1. ZrHfCSi (Pm, #6): SevenNet-l3i5 (machine-learned potential) bulk elastic modulus 155 GPa
2. IrCoLiSi (P3m1, #156), periodic 3/3 multilayer: DFT-r2SCAN bulk elastic modulus 218 GPa
3. Cu3Ni3C2 (R-3), 2 + 2 superlattice: PET-OMat-S (machine-learned potential) bulk elastic modulus 146 GPa
4. Mo₂Re₂TaTi (Pm, #6), periodic 2/2 multilayer: PET-OMAD-S (machine-learned potential) bulk elastic modulus 240 GPa
5. SnAlBaH (P3m1, #156): PET-MAD-S 1.6 (machine-learned potential) bulk elastic modulus 42 GPa
6. ordered Pd₃Al₀.₅In₀.₅ (R3̄m, #166), periodic 2/2 multilayer: DFT-PBEsol bulk elastic modulus 182 GPa
7. Al₂Ag₃Cu₃ (P2₁/m, #11), periodic 2/2 multilayer: DFT-PBEsol bulk elastic modulus 132 GPa
8. PdNiCaGeSi (P4/nmm, #129), periodic 1/1 multilayer: DFT-PBEsol bulk elastic modulus 114 GPa
9. SnCa₆GeO₂ (P4/mmm, #123), periodic 1/1 multilayer: DFT-PBEsol bulk elastic modulus 61 GPa
10. Ca2Ni3CuSi2 (P3m1): DFT-PBEsol bulk elastic modulus 84 GPa
11. AlScAg₂O₄ (P2/c, #13), periodic 2/2 multilayer: DFT-PBEsol bulk elastic modulus 150 GPa
12. RhMn₃Zr₄ (P4/mmm, #123): PET-OMat-S (machine-learned potential) bulk elastic modulus 142 GPa
13. PdPtSi (P4/mmm), 2 + 2 superlattice: DFT-r2SCAN bulk elastic modulus 200 GPa
14. zinc-blende CdSe (F-43m): vdW-DF3-opt2 bulk elastic modulus 49 GPa [measured: CdSe (P63mc): bulk modulus 54 GPa (polycrystal, 298 K)]
15. Ir2SiGeP2 (Pm), 2 + 2 superlattice: DFT-PBEsol bulk elastic modulus 197 GPa
16. Gd2VAsO8 (Pmma), 2 + 2 superlattice: PET-OMat-S (machine-learned potential) bulk elastic modulus 116 GPa
17. Ru₂V₃Nb₃ (C2/m, #12), periodic 2/2 multilayer: PET-OMAD-S (machine-learned potential) bulk elastic modulus 204 GPa
18. BiCs₂SbS₄ (P3m1, #156), periodic 3/3 multilayer: PET-OMAD-S (machine-learned potential) bulk elastic modulus 39 GPa
19. CdTiGa2 (P4/mmm): DFT-HSE06 bulk elastic modulus 102 GPa
20. ZnAs₂ (I4₁22, #98): PET-MAD-S 1.6+D3(BJ) (machine-learned potential) bulk elastic modulus 52 GPa [measured: ZnAs2 (P21/c): bulk modulus 56 GPa]
21. PbSnCo₂Mn₂Zr₂ (P4̄m2, #115), periodic 1/1 multilayer: PET-OMat-S (machine-learned potential) (remark: not the ground state) bulk elastic modulus 140 GPa
22. TiRu₂Nb (P4/mmm, #123): PET-OMat-S (machine-learned potential) bulk elastic modulus 215 GPa